First-principles data

compound, case, theory, remark, result
polar orthorhombic ZrO2 (space group Pca2₁), "εxx = εyy = -1% referred to the polar phase's (111) plane, this phase's own lowest-energy orientation", DFT (PBEsol), not checked against measurements, energy relative to the polar o-phase (Pca2_1) film -0.1 meV per formula unit
the Σ19 (331)[1-10] symmetric tilt grain boundary in fcc Au, -, DFT (PBEsol), not checked against measurements, interfacial work of separation 1.86 J/m2
amorphous SiO2 network averaging 1/6 OH group per Si atom (model stoichiometry Si36O75H6), "one CH4 molecule, most favorable site in one cell, center to nearest glass atom 3.3 Å before insertion, shortest contact after insertion 2.73 Å for H–O, no thermal motion", r²SCAN+rVV10, the glass is a bond-switching model, harmonic vibrational frequency of the guest's highest mode with the glass atoms frozen 3140 1/cm; 2nd highest harmonic frequency of the guest (host atoms fixed) 3130 1/cm; harmonic vibrational frequency of the guest's 3rd highest mode with the glass atoms frozen 3110 1/cm; 4th highest harmonic frequency from the guest-only partial Hessian 3000 1/cm; 5th highest harmonic frequency from the guest-only partial Hessian 1540 1/cm; 6th highest harmonic frequency from the guest-only partial Hessian 1540 1/cm
a-Al2O3 (7.2 OH/nm²), "F atom (bonded to Al of the surface) of reacted F2 (split into 2 × F (on Al)), surface coverage 0.90 nm⁻²", HSE06 ΔSCF on r²SCAN+rVV10 geometries, "not checked against measurements; one small patch, and a learned potential made the glass; the surface is metastable, as it has a lower form; other products may be lower", F 1s core-level shift with respect to F bound to another F in gaseous F2 -6.40 eV